DFT results

r2SCAN run on NiCu4C4 [P-3m1] (remark: the magnetic order is undecided) finished: net spin moment = 0.0 Bohr magnetons per atom
RPA, on RPBE's structures run on Cu2ZnSiS4 [Pmn21], (010) surface, sites: 1 finished: adsorption energy of CO in the random phase approximation = -0.50 eV
HSE06 run on Ti3Al2N2 [R-3m] finished: calculated band-gap energy = 0.0 eV
r2SCAN run on YNbC2 [Pnma] finished: atomic volume = 14 Å³/atom
r2SCAN+rVV10 run on GaAl2S4 [P63/mmc], non-spin-polarized finished: atomic volume = 20 Å³/atom
r2SCAN run on feldspar-type SrGa2Si2O8 finished: K0 = 84 GPa
r2SCANh run on beta-CdUO4 finished: calculated band-gap energy = 3.3 eV
HSE06 run on KLu2CuSe4 [Cmcm] finished: calculated min. direct gap = 2.01 eV, calculated E_gap with SO coupling = 1.71 eV
HSE06 run on Ir2PtIn2S2 [C2/m] finished: enthalpy of formation = -0.5 eV/atom
r2SCAN run on FeNiAs [Pm], (0 1 1) facet finished: surface formation energy = 1.1 J/m²
HSE06 run on Ni2Al2Si [P-3m1] finished: calculated band-gap energy = 0.0 eV
r2SCAN run on PaOTe [P4/nmm] finished: enthalpy of formation = -2.5 eV/atom